r2SCAN (VASP) run on indium(III) phosphide (InP) (F-43m), Fe_In at the (111) CTB, rotation twin, q = 0 (remark: not checked against measurements; no larger than its uncertainty) finished: change in the fault energy per 1% of sites (of the In sites, estimated for a dilute random solution) = -0.2 mJ/m²
HSE06 on r2SCAN geometries run on gallium antimonide (GaSb) (F-43m), S substituting for Sb at the Sb core of a 90° Shockley partial, Burgers vector 1/6⟨112⟩, line along ⟨110⟩, glide plane (111), core structure: glide set, with the double-period reconstruction, one defect per 17.3 Å of line (remark: the same calculation in r2SCAN missed its lab check in Si; includes the potential of a charged line, which depends on the cell; an electronic state is unsure) finished: binding energy to the dislocation (positive if they attract, Fermi level 0.1 eV above the valence band) = 0.43 eV, binding energy to the dislocation (positive if they attract, Fermi level 0.58 eV above the valence band) = 1.54 eV